[HSE06 (relaxed in HSE06)] an O vacancy in amorphous InGaZnO4 of low density (5.53 g/cm³), 168-atom sample no. 8 (remark: a learned potential made the glass; not checked against measurements): long-range diffusion barrier relative to the most stable site, q = +2 = 1.25 eV
[transition-state theory on r2SCAN+rVV10] amorphous TiO₂ with 4.1 OH/nm², reaction O-H* + HfCl4 → O-HfCl3* + HCl at a full inhibitor layer of trimethoxy(propyl)silane (bound by Si(nPr)(OMe)3 + H* → SiC5H13O2* + CH4O; 2.0 per nm²), less one molecule per cell,, lateral cell area 1.46 nm², under 10 Pa of gas (remark: not checked against measurements; an unconfirmed saddle; one patch of a glass that a learned potential made; with estimated vibrations): E_a(from adsorbed state, 250 °C) in the Arrhenius rate law = 0.60 eV, log10 of the first-order pre-exponential factor for reaction of the adsorbed species in s⁻¹ at 250 °C = 13.1, log10 of the rate constant from the adsorbed state in s⁻¹ at 250 °C = 7.4, common logarithm of the rate coefficient for the reverse process (per second) at 250 °C = 12.5, log10 γ (γ = reaction probability per collision) at 250 °C = 0.0